Simulation summary

formula; symmetry; method; remark; top zone-centre optical mode [1/cm]
tetragonal SnAl2ZnN4; I-42m; r2SCAN meta-GGA; without LO-TO splitting; 691
Hg4SSe2Te; R3m; DFT (PBEsol); without LO-TO splitting; 248
Sn4CO; P2/m; HSE06 hybrid DFT; without LO-TO splitting; 448
tetragonal AlCo2Ta; P4/mmm; DFT (PBEsol); without LO-TO splitting; 349